Simulation summary

The (11-20) surface of SrAuP (space group P-6m2) (8.5 Å film) was studied in hybrid DFT (HSE06), where its electron affinity (EA) equals 2.94 eV.

K2SnTeO6 (space group R3) was studied in hybrid DFT (HSE06), where its calculated max. energy gap near E_F equals 4.390 eV and its calculated highest occupied to lowest unoccupied eigenvalue gap equals 4.390 eV.

Within DFT (PBEsol), BaLaNO (space group No. 160) is found to have a ΔE_f of -1.94 eV per atom.

Within vdW-DF2, Co2PdNi(11-20) surface (space group No. 187) (film 3.8 angstroms in thickness) is found to have a vacuum work function of 4.62 eV.

Ge substituting for Al in InAlTe3 (space group Cc) (1 in 6) was studied in hybrid DFT (HSE06), where its calculated max. energy gap near E_F equals 0.642 eV and its calculated highest occupied to lowest unoccupied eigenvalue gap equals 0.000 eV.

Within TASK, a freestanding sheet of Te2Se (space group No. 186) (1L) (remark: doubtful) is found to have a valence band maximum below the vacuum level of 5.82 eV.

BaAu2GeTe4(010) surface (space group No. 23) (film 7.9 angstroms in thickness) was studied in DFT (PBEsol), where its electron affinity (EA) equals 4.32 eV.

Nb substituting for Co in B2 CoFe (space group Pm-3m) (1 in 16) was studied in MACE-MPA-0 (machine-learned potential), where its ΔE_sub equals 0.98 eV.

Antimony on the selenium site (Sb_Se) (site 2 of 3) in HfPt2S3Se3 (space group No. 156) (1 out of 12) was studied in HSE06+D3(BJ) (remark: doubtful: it includes the strain energy of another functional's geometry), where its ΔE_sub equals 2.61 eV.

Cs2BaCd2Se4 (space group C2/m) was studied in hybrid DFT (HSE06), where its calculated max. energy gap near E_F equals 2.382 eV and its calculated highest occupied to lowest unoccupied eigenvalue gap equals 2.382 eV.

Within hybrid DFT (HSE06), zirconium on the vanadium site (Zr_V) in Ti2V2GeSi (space group No. 99) (1 out of 8) (remark: doubtful: it includes the strain energy of another functional's geometry) is found to have a ΔE_sub of 1.21 eV.

InBiSe2(11-20) surface (space group No. 160) (film 8.4 angstroms in thickness) was studied in HSEsol (remark: doubtful: it includes the strain energy of another functional's geometry), where its γ_surf equals 0.29 J/m2.